Task: estimate the MGGAC result for a neutral C interstitial in Hf3Zr4N7 (space group C2/m) (42-atom cell).
Answer: density of states within about 0.4 eV of the Fermi level 0.287 states/eV per atom

Q: What does DFT-r2SCAN give for Li$_6$Pt (space group C2/m)?
A: The density of states within about 0.4 eV of the Fermi level is 0.345 states/eV per atom.

Task: estimate the DFT-r2SCAN result for a neutral Ge vacancy (site 2 of 2) in Sn5Ge2Si3 (space group Imm2) (30-atom cell).
Answer: density of states within about 0.4 eV of the Fermi level 0.220 states/eV per atom

Task: estimate the r²SCAN+rVV10 result for Mn at the Cu position (MnCu) (next to 6 Co and 6 Cu) in Ag$_3$Co$_3$Cu$_2$ (space group R3m) (doped with 12.5% manganese).
Answer: density of states within about 0.4 eV of the Fermi level 0.547 states/eV per atom, spin polarisation near the Fermi level -51.83 %, net spin moment of the cell 26.47 μB and largest spin moment on one atom 3.748 μB

Task: estimate the DFT-r2SCAN result for Zr2Ti3Si4 (space group P21/c).
Answer: density of states within about 0.4 eV of the Fermi level 0.583 states/eV per atom

Task: estimate the BLYP result for PdRu$_5$Zr$_6$ (space group C2/m).
Answer: density of states within about 0.4 eV of the Fermi level 0.597 states/eV per atom

Task: estimate the TM result for Sb$_5$Ti$_{11}$ (space group C2).
Answer: density of states within about 0.4 eV of the Fermi level 1.029 states/eV per atom

Q: What does mBEEF give for neutral antisite Zr on the Hf sublattice (ZrHf) in Hf$_3$NZr (space group Pm-3m) (35-site supercell)?
A: The density of states within about 0.4 eV of the Fermi level is 0.816 states/eV per atom.

Task: estimate the DFT-r2SCAN result for Sc at the Ti position (ScTi) in Au$_3$Ni$_2$Ti$_3$ (space group P-62m) (substituted fraction x = 1/9) (remark: doubtful: the average over energy may be far from the value at the Fermi level itself, and can even change the other way).
Answer: density of states within about 0.4 eV of the Fermi level 0.732 states/eV per atom

Task: estimate the DFT-HSE06 result for Hf4PdCu (space group Cmmm).
Answer: density of states within about 0.4 eV of the Fermi level 0.490 states/eV per atom

Task: estimate the DFT-PBEsol result for a neutral Cu vacancy (VCu) (site 2 of 3) in Cu$_5$Na$_8$O$_{10}$ (space group Cm) (46-site supercell).
Answer: density of states within about 0.4 eV of the Fermi level 0.277 states/eV per atom, spin polarisation near the Fermi level 22.12 %, net spin moment of the cell 2.527 μB and largest spin moment on one atom 0.261 μB

Task: estimate the r²SCAN+SOC result for Sn substituting for Si in W2Mo4C5Si (space group P3m1) (1 in 4).
Answer: density of states within about 0.4 eV of the Fermi level 0.377 states/eV per atom

Task: estimate the DFT (LDA) result for Ga$_3$N$_2$Y$_7$ (space group P2/m).
Answer: density of states within about 0.4 eV of the Fermi level 0.473 states/eV per atom

Task: estimate the DFT-PBEsol result for Cu at the Ni position (CuNi) in CaNi$_2$O$_5$ (space group Cmcm) (doped with 25% copper) (remark: not the ground state).
Answer: density of states within about 0.4 eV of the Fermi level 0.516 states/eV per atom, spin polarisation near the Fermi level -22.57 % and largest spin moment on one atom 0.844 μB

Q: What does DFT-r2SCAN give for Cu substituting for Mg (11-fold site) in Mg9Si5 (space group P63/m) (1 in 18)?
A: The density of states within about 0.4 eV of the Fermi level is 0.186 states/eV per atom.

Task: estimate the DFT-r2SCAN result for Pt substituting for Ir in SrCa2LaIr (space group P2/m) (1 in 6).
Answer: density of states within about 0.4 eV of the Fermi level 0.700 states/eV per atom